formula & space group & case & functional & remark & result \\
\hline
gas-phase addition of SiH4 to WO2Cl2 to form W(SiH3O)(OH)Cl2 & - & - & PBE0-D3(BJ)//ωB97X-D3(BJ) & not checked against measurements; strong spin-orbit coupling is left out & enthalpy barrier at 298 K with respect to the free reactants on the singlet potential energy surface 188.5 kJ/mol \\
NH3 adsorbed on the Mo/N-terminated (001) surface of β-Mo2N & - & - & optB88-vdW//rev-vdW-DF2 & the same calculation in rev-vdW-DF2 missed its lab check on binding energies; the program warned about an electronic state & free energy of adsorption with harmonic vibrational contributions at 200 °C and 10 Pa -0.17 eV; free energy of adsorption with harmonic vibrational contributions at 300 °C and 10 Pa 0.05 eV; free energy of adsorption with harmonic vibrational contributions at 400 °C and 10 Pa 0.26 eV \\
amorphous Ga2O3 & - & Ga atom (neighbours O at 1.85, 1.88 and 1.93 Å; H at 2.05 Å; nearest metal Ga at 3.09 Å; 1.83 Å from the defect) with the most spin in its sphere at an O vacancy holding one H (charge 0; as H on metal; the missing O was bonded to 3 Ga; nearest metals Ga at 1.8 Å, Ga at 2.2 Å, Ga at 2.2 Å, Ga at 3.0 Å and Ga at 3.2 Å) & r²SCAN & not checked against measurements; a learned potential made the glass; this method's Ga and In couplings were 30 to 70% too small in two measured radicals; the isotropic part lacks core polarization; this form is never the stable one in HSE06 & ⁶⁹Ga isotropic hyperfine coupling constant 4013 MHz; principal hyperfine parameter Aii(⁶⁹Ga), smallest by absolute value 3944 MHz; principal value of A(⁶⁹Ga) with the second-largest magnitude 3947 MHz; ⁶⁹Ga HFC tensor principal value of greatest magnitude 4147 MHz \\
Si-I & - & S at a substitutional site (S_Si), defect charge +1, spin moment 1 μB, 1×10²⁰ defects per cm³, phonon-electron scattering not included & PBEsol (partly with r2SCAN force constants) + T-matrix and Boltzmann transport & the same calculation in r2SCAN missed its lab check on dopants that give free carriers; leaves out scattering by the defect's spin or reorientation; from a small supercell, whose images affect the defect strongly & κ_lat at 300 K with boundary scattering (L = 20 nm) 12.0 W/(m·K); κ_lat at 300 K with boundary scattering (L = 100 nm) 22.0 W/(m·K); κ_lat at 300 K with boundary scattering (L = 1000 nm) 35.4 W/(m·K) \\
amorphous indium gallium zinc oxide with an atomic ratio of In:Ga:Zn = 5:1:3 & - & O atom (bonded to 2 In and 2 Zn; to 3 In and 1 Zn without the defect; 3.35 Å from the defect) at an O vacancy holding one H (charge +1; as H on metal; the missing O was bonded to 3 In and 1 Zn; nearest metals Zn at 1.6 Å, In at 2.1 Å, In at 2.6 Å, Zn at 3.0 Å and In at 3.0 Å) & r²SCAN & such values missed their lab check; a learned potential made the glass & ¹⁷O quadrupolar coupling constant C_Q 4.72 MHz; quadrupole asymmetry parameter η 0.48 \\
gas-phase dissociative ionization e⁻ + Sb(vinyl)2 → Sb(vinyl)⁺ + C2H3 + 2 e⁻ & - & - & CCSD(T)//ωB97X-D3(BJ) & not checked against measurements & reaction threshold energy from thermochemistry at 0 K 10.53 eV \\
chlorine incorporated in place of oxygen in an amorphous oxide of In, Ga and Zn in the atomic ratio 1:4:1 & - & at an O position whose bonds measured 1.83 and 1.87 Å to Ga and 2.25 Å to In before the defect was introduced & HISS & a learned potential made the glass; not checked against measurements; one site in one model & transition level ε(1+/1-) measured down from the CBM -0.21 eV \\
amorphous indium gallium zinc oxide with an atomic ratio of In:Ga:Zn = 3:1:2 & - & In atom (bonded to 5 O; 2.87 Å from the defect) at an O vacancy holding two H (charge +2; as one H on metal and a hydroxyl; the missing O was bonded to 1 In, 1 Ga and 2 Zn; nearest metals Zn at 1.7 Å, Ga at 2.0 Å, Zn at 2.1 Å, In at 3.0 Å and Ga at 3.4 Å) & r²SCAN & not checked against measurements; a learned potential made the glass; includes a lasting rearrangement of the glass; without the cell's charged background, about 0.2 eV higher per unit of positive charge; with the core hole its sign may differ & In 1s BE shift (initial state only) vs. mean In BE of the defect-free film 0.27 eV; initial-state In 1s core-level shift (CLS) from the same atom's binding energy in the pristine structure 0.17 eV \\
gaseous CaMe2 & - & name: dimethylcalcium & ωB97X-D3(BJ) & - & Hirshfeld partial charge on calcium 0.89 e; Hirshfeld charge on each CH3 ligand -0.45 e \\
TiSi & Pnma, no. 62 & Si lattice sites left vacant at random, Si-site fraction 24%, overall site fraction 12.0/100, no phonons, direction-averaged & r2SCAN + Kubo-Greenwood on PBEsol geometries & not checked against measurements; may be somewhat high, as the method gives the perfect crystal a resistivity too; the host has few or slow carriers, so it may be off severalfold; the lattice partly rebuilt itself on relaxing; a cell changed shape, which a film might not allow; not fully relaxed & residual (zero-temperature) resistivity 187 μΩ-cm; residual resistivity per unit defect concentration 16 μΩ cm per % of sites \\
gas-phase dissociative electron attachment e⁻ + SiMe2(OMe)2 → SiMe2(OMe)⁻ + OCH3 & - & - & PBE0-D3(BJ)//ωB97X-D3(BJ) & not checked against measurements & reaction threshold energy from thermochemistry at 0 K 4.05 eV \\
amorphous SiO2 surface bearing 4.1 Si-CH3 groups per square nanometer & - & etch step (*O)2Si(CH3)2 + HF(g) + H2O(g) → (*O)SiF(CH3)2 + *OH + H2O(g) (HF breaking the Si-O back bond, with H2O as the proton's relay), Si site, starting coordination 2 O (1.64, 1.65 Å) + 2 C (1.84, 1.85 Å), rupture of the 1.65 Å bond, lateral cell area 1.45 nm² & rev-vdW-DF2//r2SCAN+rVV10 & not checked against measurements; may include the release of crowding strain; one patch of a glass that a learned potential made; one site of one small amorphous model & ΔE (separated reactants → separated products) -0.69 eV; energy of reaction from infinitely separated reactants to surface-bound products prior to desorption -0.83 eV \\